Simulation summary

Crystal, Symmetry, Theory, Density ρ [g/cm^3], Average nearest-neighbor distance [Å], Length of lattice vector a [Å], Lattice parameter c [Å], Mean bond length between the Pb site and its 12 nearest neighbours [Å]
Pb2TiRuO6, I4/m, GGA-PBE, 8.767, 2.127, 5.604, 7.953, 2.807